Computed values

crystal & space group & theory & magnetic moment per atom [Bohr magnetons per atom] \\
\hline
CoMnI$_{4}$ & P222$_{1}$ & r2SCAN+U & 0.0 \\
Sr$_{2}$CuMnO$_{5}$ & Pmmm & r2SCAN+U & 0.0 \\
W$_{10}$Os$_{2}$C$_{7}$ & R$\bar{3}$m & r²SCAN & 0.0 \\
Tl$_{3}$VSe$_{4}$ & I$\bar{4}$3m & r²SCAN & 0.0 \\
PaRh6SbAs3 & P-6m2 & r²SCAN & 0.0 \\
TiTeSe & P3m1 & r2SCAN+D4 & 0.0 \\
RbTlS$_{2}$ & I$\bar{4}$m2 & r2SCAN+rVV10 & 0.0 \\
CdS2O7 & P1 & r2SCANh & 0.0 \\